Task: estimate the r²SCAN result for an O atom (bonded to 1 In and 2 Ga at 1.79 to 2.13 Å) in a-InGaZnO₄ (undefected host, quenched structure no. 4) (remark: such values missed their lab check; a learned potential made the glass).
Answer: quadrupole coupling C_Q of ¹⁷O -4.30 MHz and field-gradient asymmetry η 0.86

Q: What does HISS + transition-state theory with r2SCAN prefactors give for an O vacancy occupied by a single H atom in amorphous In-Ga-Zn-O (In:Ga:Zn = 2:1:2) (mean across sites) (remark: a learned potential made the glass; not checked against measurements; in r2SCAN it would probably ionise first at some sites)?
A: The log10 of the lowest-barrier hop's rate per second (charge +1, from H on metal to a hydroxyl, at 100 °C) is -5.6, the log10 of the lowest-barrier hop's rate per second (charge +1, from H on metal to a hydroxyl, at 250 °C) is -0.3 and the log10 of the lowest-barrier hop's rate per second (charge +1, from H on metal to a hydroxyl, at 400 °C) is 2.7.